DFT results

crystal & symmetry & system & method & remark & calculated smallest direct gap [eV] & experiment \\
\hline
Al3As2P(100) surface & I-4m2, No. 119 & 7.9 Å film & HSE06@PBE & - & 2.363 & - \\
HgSiN2 & P3m1 & (11-20) surface, 9.4 Å film & PBE & doubtful: the cells may differ in a second way, such as a distortion that only some of them made, so their differences needn't come from the stated change & 0.877 & - \\
B2 CsH(110) surface & - & 10.9 Å film & HSE06 & - & 3.454 & CsH (Fm-3m): band gap = 4.4 eV (at zero pressure) \\
CMgSnTe(11-20) surface & R3m, No. 160 & 7.8 Å film & PBE & - & 0.368 & - \\
BAlN2 & Pmn21 & (010) surface, 20.2 Å film & HSE06@PBE & doubtful: the step to a band edge, which was taken from another method's bands, may not hold here & 0.824 & - \\
ordered In0.5Ga0.5Se & P6_3mc, No. 186 & sheet, 2 layers & r2SCAN+D4 & - & 1.530 & - \\
BiGeSbTe4 & Pm, No. 6 & sheet, 1 layer & PBE & - & 0.551 & bulk BiGeSbTe4 (trigonal, R-3m): band gap = 0.2 eV \\
BaMoS4(001) surface & I4_1/a, No. 88 & 12.2 Å film & HSE06@PBE & - & 2.246 & - \\
ordered Mg0.8Zn0.2O & C2/m, No. 12 & - & HSE06@PBE & - & 5.686 & - \\
ordered GaP0.5As0.5(11-20) surface & R3m, No. 160 & 5.8 Å film & LDA & - & 0.445 & GaP0.5As0.5 (alloy, F-43m): smallest direct gap = 2.04 eV (polycrystal, 1e+17 carriers per cm³, 300 K, electroreflectance) \\
AgCoO2 & R-3m, No. 166 & - & PBE & - & 0.543 & - \\
Si2N2O & Cmc21 & (110) surface, 14.1 Å film & PBE0 & - & 6.181 & - \\